DFT results

compound & case & theory & remark & segregation energy from the film's middle (negative if favorable) [eV per Sm] \\
\hline
substrate-free HfO2 film with a thickness of 6 cation layers, cut parallel to the (100) plane of the polar Pca21 crystal & polar axis c, 1×2 cell, bare, doped with 2 Sm for Hf and 1 O vacancy per 51 Å² cell, dopants in the second cation layer & r²SCAN on r²SCAN+rVV10 geometries & the same calculation in r2SCAN+rVV10 missed its lab check; the doped film is only metastable with the dopants in the middle; includes a rearrangement of a face with the dopants in the middle & -0.163 \\